Computed values

Compound & Symmetry & System & Method & Result \\
\hline
AlZrCo$_{2}$ & Fm-3m & double counting: fixed, kelvin: 600 & PBEsol+DMFT at 600 K with a fixed double counting, paramagnetic & paramagnet's gap by DMFT 0.0 eV; mass enhancement by DMFT 1.8; electronic heat capacity coefficient γ by DMFT, per formula unit 25.1 mJ/(mol K²); paramagnet's largest lasting local moment along one axis by DMFT 0.4 μB; largest instantaneous local moment along one axis by DMFT 1.45 μB \\
Fe$_{2}$Cu$_{2}$Sr$_{4}$O$_{9}$ & C2/m & - & r2SCAN+rVV10 & volume 13.0 Å³/atom \\
AuTlI$_{2}$ & I4/mcm & - & r2SCAN+rVV10 & net moment 0.00 μB/atom \\
AgIrF7 & C2/m & - & r2SCAN & density 4.55 g/cm³; energy above competing phases 48 meV/atom; cohesive energy 3.31 eV/atom \\
Mn2PtTe3I2 & P63/mmc & transition: Néel & r2SCAN linear response, Monte Carlo & Néel temperature by linear response 131 K \\
SnSc$_{2}$F$_{8}$ & Cmmm & - & r2SCAN+rVV10 & volume 16.5 Å³/atom \\
LiBa2Fe2N3 & C2/c & - & r2SCAN & energy of formation -0.65 eV/atom \\
Be$_{2}$BrF$_{3}$ & P2$_{1}$ & - & HSE06 & calculated band gap 7.05 eV \\
Mg$_{2}$PbF$_{6}$ & C2/m & - & HSE06 & energy of formation -3.24 eV/atom \\
1T-ZrS2 & P-3m1 & - & PBE & volume 26.5 Å³/atom \\
Pd$_{2}$CoF$_{9}$ & C2 & - & r2SCAN+U & volume 12.5 Å³/atom \\
IrCo$_{5}$Fe$_{2}$ & I4/mmm & - & r2SCAN & calculated band gap 0.00 eV \\
Ra$_{3}$AsAt$_{3}$ & Pmmm & - & HSE06 & calculated least direct gap 1.77 eV \\
BeRe$_{2}$Er$_{2}$Si$_{3}$ & Cmcm & - & r2SCAN & density 10.20 g/cm³; energy above competing phases 416 meV/atom; states at Fermi level 0.32 per eV per atom \\
B7O9F3 & C2 & - & PBE & net moment 0.00 μB/atom \\
BeCa$_{2}$F$_{6}$ & C2 & - & HSE06 & calculated band gap 9.82 eV \\
CrThP2O8 & P-1 & temperature: 300 & PET-OMat, anharmonic (SCPH), static frequency at 300 K, on a structure that the potential relaxed and DFT didn't & static frequency of the lowest optical mode at Γ at 300 K by SCPH in a learned potential 75 cm⁻¹ \\
InLiSi$_{2}$Se$_{6}$ & Cc & - & r2SCAN+rVV10 & volume 26.3 Å³/atom \\
AuTeBr8 & P-1 & - & HSE06 & calculated band gap 1.87 eV \\
AlCo$_{3}$Y$_{2}$ & R-3m & - & r2SCAN & energy of formation -0.21 eV/atom \\
Y$_{4}$Li$_{2}$As$_{2}$Te$_{3}$ & Imm2 & - & PBE & volume 25.5 Å³/atom \\
MoNbF$_{8}$ & Cmmm & - & r2SCAN & largest atomic moment 1.44 μB; magnetisation 0.00 T; lead of parallel spins over the best other order -4.2 meV per magnetic atom \\
SnPtTh & F-43m & - & PBEsol & net moment 0.00 μB/atom \\
Mn$_{3}$SbO$_{6}$ & R3 & - & r2SCAN+U & volume 11.4 Å³/atom \\